DFT (LDA) predicts that a bilayer of GaSe-type Ga2SeTe (Te-Ga-Ga-Se from the bottom) on ZrSe2 midway between AbC AbbA and AbC BccB stacking (sites lettered from the bottom, anions in capitals, strained to a common lattice) (remark: not checked against measurements; rough, as the gap is nearly or fully closed) has an energy relative to AbC AbbA stacking of 30.72 meV per unit cell, a van der Waals gap (distance between facing atomic planes) of 3.195 Å and a potential step (top vacuum minus bottom vacuum) of 163.0 mV. HSE06-D3(BJ) on r2SCAN+rVV10 geometries gives a parallel bilayer of GaSe-type InS on ZrSe2 in AbC BccB stacking (sites lettered from the bottom, anions in capitals, strained to a common lattice) (remark: not checked against measurements; sensitive to the layer spacing, which this method didn't relax) an energy relative to AbC AbbA stacking of 25.54 meV per unit cell. rev-vdW-DF2 predicts that a bilayer of GaSe-type GaInS2 (S-In-Ga-S from the bottom) on PtSe2 in AbC CaaC stacking (sites lettered from the bottom, anions in capitals, strained to a common lattice) (remark: not checked against measurements; sensitive to the choice of valence shells) has an energy relative to AbC AbbA stacking of 80.36 meV per unit cell and a van der Waals gap (distance between facing atomic planes) of 3.655 Å. r2SCAN+rVV10 gives a bilayer of GaSe-type Ga2SeTe (Te-Ga-Ga-Se from the bottom) on SnSe2 in AbC CaaC stacking (sites lettered from the bottom, anions in capitals, strained to a common lattice) (remark: not checked against measurements; rough, as the gap is nearly or fully closed) an energy relative to AbC AbbA stacking of 82.01 meV per unit cell, a van der Waals gap (distance between facing atomic planes) of 4.078 Å and a potential step (top vacuum minus bottom vacuum) of -130.0 mV. r2SCAN+rVV10 gives a bilayer of GaSe-type GaInS2 (S-In-Ga-S from the bottom) on ZrS2 in AbC CaaC stacking (sites lettered from the bottom, anions in capitals, strained to a common lattice) (remark: not checked against measurements) an energy relative to AbC AbbA stacking of 69.94 meV per unit cell, a van der Waals gap (distance between facing atomic planes) of 3.636 Å and a potential step (top vacuum minus bottom vacuum) of 487.0 mV. r2SCAN+rVV10 predicts that an AbC–BccB-stacked parallel van der Waals heterobilayer of GaSe-type AlS on HfS₂ (sites lettered from the bottom, anions in capitals, strained to a common lattice) (remark: not checked against measurements) has an energy relative to AbC AbbA stacking of 9.31 meV per unit cell, a van der Waals gap (distance between facing atomic planes) of 3.215 Å, a potential step (top vacuum minus bottom vacuum) of 28.6 mV, an interlayer shear mode of rigid layers of 14.7 1/cm, a LB mode frequency (rigid-layer approximation) of 35.3 1/cm and a 2D electron density lost by the bottom layer to the top layer of -0.82 ×10¹² cm⁻². optB86b-vdW predicts that a bilayer of GaSe-type GaInS2 (S-Ga-In-S from the bottom) on SnS2 midway between AbC AbbA and AbC BccB stacking (sites lettered from the bottom, anions in capitals, strained to a common lattice) (remark: not checked against measurements) has an energy relative to AbC AbbA stacking of 19.09 meV per unit cell, a van der Waals gap (distance between facing atomic planes) of 3.138 Å and a potential step (top vacuum minus bottom vacuum) of -317.8 mV.